According to r²SCAN, Y5Ir in C2/m has an unscreened plasma frequency of 2.28 eV, a root-mean-square Fermi velocity of 2.99 ×10⁵ m/s, an interconnect figure of merit ρλ of 30.7 ×10⁻¹⁶ Ω m², an ω_p,min of 1.68 eV, a max. plasma freq. of 2.95 eV and a resistivity–mean free path product along the best axis of 20.1 ×10⁻¹⁶ Ω m².
At the r2SCAN+rVV10 level, orthorhombic LaY₃Sb₄ in Cmmm shows an unscreened plasma frequency of 1.76 eV, a root-mean-square Fermi velocity of 5.85 ×10⁵ m/s, an interconnect figure of merit ρλ of 96.5 ×10⁻¹⁶ Ω m², an ω_p,min of 1.69 eV, a max. plasma freq. of 1.88 eV and a resistivity–mean free path product along the best axis of 86.5 ×10⁻¹⁶ Ω m².
At the r²SCAN level, monoclinic Ca₂Ir₂Zn₃Sn in Cm shows an unscreened plasma frequency of 3.75 eV, a root-mean-square Fermi velocity of 4.58 ×10⁵ m/s, an interconnect figure of merit ρλ of 18.1 ×10⁻¹⁶ Ω m², an ω_p,min of 1.77 eV, a max. plasma freq. of 4.53 eV and a resistivity–mean free path product along the best axis of 11.9 ×10⁻¹⁶ Ω m².
According to r²SCAN, Sc5ZrP6 in C2/m has an unscreened plasma frequency of 3.63 eV, a root-mean-square Fermi velocity of 7.37 ×10⁵ m/s, an interconnect figure of merit ρλ of 28.1 ×10⁻¹⁶ Ω m², an ω_p,min of 3.55 eV, a max. plasma freq. of 3.74 eV and a resistivity–mean free path product along the best axis of 26.2 ×10⁻¹⁶ Ω m².
According to r²SCAN, orthorhombic CaFeTa₂N₄ in Cmcm has an unscreened plasma frequency of 1.57 eV, a root-mean-square Fermi velocity of 3.38 ×10⁵ m/s, an interconnect figure of merit ρλ of 77.0 ×10⁻¹⁶ Ω m², an ω_p,min of 0.83 eV, a max. plasma freq. of 2.35 eV and a resistivity–mean free path product along the best axis of 38.7 ×10⁻¹⁶ Ω m².
At the r²SCAN level, orthorhombic PdAg₃ in Pmmn shows an unscreened plasma frequency of 6.93 eV, a root-mean-square Fermi velocity of 10.9 ×10⁵ m/s, an interconnect figure of merit ρλ of 11.6 ×10⁻¹⁶ Ω m², an ω_p,min of 6.82 eV, a max. plasma freq. of 6.99 eV and a resistivity–mean free path product along the best axis of 11.4 ×10⁻¹⁶ Ω m².
According to r²SCAN, monoclinic Pd₃Pt₂In in P2₁/m has an unscreened plasma frequency of 4.38 eV, a root-mean-square Fermi velocity of 3.78 ×10⁵ m/s, an interconnect figure of merit ρλ of 11.5 ×10⁻¹⁶ Ω m², an ω_p,min of 4.09 eV, a max. plasma freq. of 4.71 eV and a resistivity–mean free path product along the best axis of 10.5 ×10⁻¹⁶ Ω m².
According to r2SCAN+rVV10, monoclinic TlPbGeTe₃ in P2₁/m has an unscreened plasma frequency of 2.12 eV, a root-mean-square Fermi velocity of 6.22 ×10⁵ m/s, an interconnect figure of merit ρλ of 69.9 ×10⁻¹⁶ Ω m², an ω_p,min of 0.89 eV, a max. plasma freq. of 3.30 eV and a resistivity–mean free path product along the best axis of 29.3 ×10⁻¹⁶ Ω m².
According to r²SCAN, orthorhombic Ba₂Cu₅Ga₄ in Fmmm has an unscreened plasma frequency of 4.12 eV, a root-mean-square Fermi velocity of 5.58 ×10⁵ m/s, an interconnect figure of merit ρλ of 17.2 ×10⁻¹⁶ Ω m², an ω_p,min of 3.19 eV, a max. plasma freq. of 5.05 eV and a resistivity–mean free path product along the best axis of 12.1 ×10⁻¹⁶ Ω m².
At the r²SCAN level, Zr3Sn in Pm-3m shows an unscreened plasma frequency of 4.04 eV, a root-mean-square Fermi velocity of 3.81 ×10⁵ m/s and an interconnect figure of merit ρλ of 12.2 ×10⁻¹⁶ Ω m².
At the r²SCAN level, cubic Ti₂IrPd in Fm3̄m shows an unscreened plasma frequency of 4.73 eV, a root-mean-square Fermi velocity of 3.89 ×10⁵ m/s and an interconnect figure of merit ρλ of 8.84 ×10⁻¹⁶ Ω m².
According to r²SCAN, tetragonal Fe₆GaGe in P4/mmm has an unscreened plasma frequency of 5.71 eV, a root-mean-square Fermi velocity of 5.34 ×10⁵ m/s, an interconnect figure of merit ρλ of 10.0 ×10⁻¹⁶ Ω m², an ω_p,min of 5.27 eV, a max. plasma freq. of 5.92 eV and a resistivity–mean free path product along the best axis of 9.81 ×10⁻¹⁶ Ω m².
According to r²SCAN, monoclinic La₄Rh₂Ag₅ in P2/m has an unscreened plasma frequency of 2.48 eV, a root-mean-square Fermi velocity of 3.46 ×10⁵ m/s, an interconnect figure of merit ρλ of 30.1 ×10⁻¹⁶ Ω m², an ω_p,min of 2.09 eV, a max. plasma freq. of 2.83 eV and a resistivity–mean free path product along the best axis of 24.5 ×10⁻¹⁶ Ω m².
At the r²SCAN level, orthorhombic Sc₃Fe₄Ge₄ in Immm shows an unscreened plasma frequency of 1.81 eV, a root-mean-square Fermi velocity of 1.70 ×10⁵ m/s, an interconnect figure of merit ρλ of 27.3 ×10⁻¹⁶ Ω m², an ω_p,min of 1.53 eV, a max. plasma freq. of 2.16 eV and a resistivity–mean free path product along the best axis of 20.2 ×10⁻¹⁶ Ω m².
At the r²SCAN level, tetragonal ZrV₂Ru₅B₂ in P4/mbm shows an unscreened plasma frequency of 2.42 eV, a root-mean-square Fermi velocity of 3.46 ×10⁵ m/s, an interconnect figure of merit ρλ of 30.1 ×10⁻¹⁶ Ω m², an ω_p,min of 1.38 eV, a max. plasma freq. of 3.71 eV and a resistivity–mean free path product along the best axis of 13.1 ×10⁻¹⁶ Ω m².
At the r²SCAN level, tetragonal RbCaFe₄As₄ in P4/mmm shows an unscreened plasma frequency of 1.00 eV, a root-mean-square Fermi velocity of 1.13 ×10⁵ m/s, an interconnect figure of merit ρλ of 62.6 ×10⁻¹⁶ Ω m², an ω_p,min of 0.21 eV, a max. plasma freq. of 1.22 eV and a resistivity–mean free path product along the best axis of 42.9 ×10⁻¹⁶ Ω m².
According to r²SCAN, CaLaAgSn in F-43m has an unscreened plasma frequency of 3.05 eV, a root-mean-square Fermi velocity of 5.47 ×10⁵ m/s and an interconnect figure of merit ρλ of 30.8 ×10⁻¹⁶ Ω m².
According to r²SCAN, monoclinic Sc₂Zr₂Co₂In₅ in P2/m has an unscreened plasma frequency of 3.35 eV, a root-mean-square Fermi velocity of 4.03 ×10⁵ m/s, an interconnect figure of merit ρλ of 19.4 ×10⁻¹⁶ Ω m², an ω_p,min of 2.47 eV, a max. plasma freq. of 4.43 eV and a resistivity–mean free path product along the best axis of 12.0 ×10⁻¹⁶ Ω m².
According to r²SCAN, tetragonal BaPt₂SnSb in P4/nmm has an unscreened plasma frequency of 4.55 eV, a root-mean-square Fermi velocity of 6.31 ×10⁵ m/s, an interconnect figure of merit ρλ of 16.2 ×10⁻¹⁶ Ω m², an ω_p,min of 3.74 eV, a max. plasma freq. of 4.91 eV and a resistivity–mean free path product along the best axis of 13.4 ×10⁻¹⁶ Ω m².
At the r²SCAN level, monoclinic TiPt₈Zn₂ in C2/m shows an unscreened plasma frequency of 3.02 eV, a root-mean-square Fermi velocity of 2.35 ×10⁵ m/s, an interconnect figure of merit ρλ of 14.8 ×10⁻¹⁶ Ω m², an ω_p,min of 2.92 eV, a max. plasma freq. of 3.14 eV and a resistivity–mean free path product along the best axis of 13.8 ×10⁻¹⁶ Ω m².
At the r²SCAN level, hexagonal Hf₃Pt₂CuZn₃ in P6̄2m shows an unscreened plasma frequency of 3.67 eV, a root-mean-square Fermi velocity of 3.74 ×10⁵ m/s, an interconnect figure of merit ρλ of 16.2 ×10⁻¹⁶ Ω m², an ω_p,min of 2.24 eV, a max. plasma freq. of 5.51 eV and a resistivity–mean free path product along the best axis of 8.00 ×10⁻¹⁶ Ω m².
According to r²SCAN, hexagonal Mg₄AlB₁₀ in P6/mmm has an unscreened plasma frequency of 6.55 eV, a root-mean-square Fermi velocity of 9.32 ×10⁵ m/s, an interconnect figure of merit ρλ of 11.4 ×10⁻¹⁶ Ω m², an ω_p,min of 5.61 eV, a max. plasma freq. of 6.98 eV and a resistivity–mean free path product along the best axis of 10.0 ×10⁻¹⁶ Ω m².
According to r²SCAN, ScHfCo2Al4 in Amm2 has an unscreened plasma frequency of 3.64 eV, a root-mean-square Fermi velocity of 3.59 ×10⁵ m/s, an interconnect figure of merit ρλ of 14.3 ×10⁻¹⁶ Ω m², an ω_p,min of 2.91 eV, a max. plasma freq. of 4.26 eV and a resistivity–mean free path product along the best axis of 11.1 ×10⁻¹⁶ Ω m².
At the r²SCAN level, orthorhombic Cu₂PtS₄ in Imma shows an unscreened plasma frequency of 2.17 eV, a root-mean-square Fermi velocity of 2.86 ×10⁵ m/s, an interconnect figure of merit ρλ of 31.0 ×10⁻¹⁶ Ω m², an ω_p,min of 1.62 eV, a max. plasma freq. of 2.59 eV and a resistivity–mean free path product along the best axis of 23.0 ×10⁻¹⁶ Ω m².
According to r²SCAN, cubic WCo₁₀B₃ in Fm3̄m has an unscreened plasma frequency of 2.11 eV, a root-mean-square Fermi velocity of 1.80 ×10⁵ m/s, an interconnect figure of merit ρλ of 26.5 ×10⁻¹⁶ Ω m² and a transport spin polarisation of 32 %.
According to r²SCAN, tetragonal YRuGe in I4/mmm has an unscreened plasma frequency of 2.74 eV, a root-mean-square Fermi velocity of 3.95 ×10⁵ m/s, an interconnect figure of merit ρλ of 27.4 ×10⁻¹⁶ Ω m², an ω_p,min of 1.62 eV, a max. plasma freq. of 3.16 eV and a resistivity–mean free path product along the best axis of 21.4 ×10⁻¹⁶ Ω m².
According to r²SCAN, Y2Ir2Ga in Immm has an unscreened plasma frequency of 3.53 eV, a root-mean-square Fermi velocity of 4.37 ×10⁵ m/s, an interconnect figure of merit ρλ of 19.2 ×10⁻¹⁶ Ω m², an ω_p,min of 2.44 eV, a max. plasma freq. of 4.87 eV and a resistivity–mean free path product along the best axis of 11.4 ×10⁻¹⁶ Ω m².
At the r²SCAN level, orthorhombic ScPdAl₂ in Cmcm shows an unscreened plasma frequency of 3.96 eV, a root-mean-square Fermi velocity of 4.99 ×10⁵ m/s, an interconnect figure of merit ρλ of 16.9 ×10⁻¹⁶ Ω m², an ω_p,min of 3.12 eV, a max. plasma freq. of 4.63 eV and a resistivity–mean free path product along the best axis of 12.9 ×10⁻¹⁶ Ω m².
According to r²SCAN, triclinic Pt₂AgAu₄ in P1 has an unscreened plasma frequency of 4.69 eV, a root-mean-square Fermi velocity of 6.52 ×10⁵ m/s, an interconnect figure of merit ρλ of 15.9 ×10⁻¹⁶ Ω m², an ω_p,min of 4.02 eV, a max. plasma freq. of 5.17 eV and a resistivity–mean free path product along the best axis of 13.7 ×10⁻¹⁶ Ω m².
According to r²SCAN, tetragonal NaCu₂HgF₈ in I422 has an unscreened plasma frequency of 0.92 eV, a root-mean-square Fermi velocity of 0.98 ×10⁵ m/s, an interconnect figure of merit ρλ of 60.8 ×10⁻¹⁶ Ω m², an ω_p,min of 0.74 eV, a max. plasma freq. of 1.21 eV and a resistivity–mean free path product along the best axis of 40.8 ×10⁻¹⁶ Ω m².
At the r²SCAN level, Ba3PtGe3 in C2/m shows an unscreened plasma frequency of 2.22 eV, a root-mean-square Fermi velocity of 3.90 ×10⁵ m/s, an interconnect figure of merit ρλ of 41.7 ×10⁻¹⁶ Ω m², an ω_p,min of 1.15 eV, a max. plasma freq. of 2.79 eV and a resistivity–mean free path product along the best axis of 25.8 ×10⁻¹⁶ Ω m².
According to r²SCAN, monoclinic Zn₁₁GaSn in C2/m has an unscreened plasma frequency of 6.83 eV, a root-mean-square Fermi velocity of 9.88 ×10⁵ m/s, an interconnect figure of merit ρλ of 11.3 ×10⁻¹⁶ Ω m², an ω_p,min of 6.30 eV, a max. plasma freq. of 7.49 eV and a resistivity–mean free path product along the best axis of 10.1 ×10⁻¹⁶ Ω m².